When Mg7Zn8Os(CO3)16 [R-3] is calculated with r2SCAN, the shear modulus is 64 GPa and the Young's modulus is 166 GPa.